Rh6SiAsP (Imm2) | r2SCAN | energy of formation -0.7 eV/atom
LaCI (C2/m, #12) | vdW-DF-cx | volume 28 Å³/atom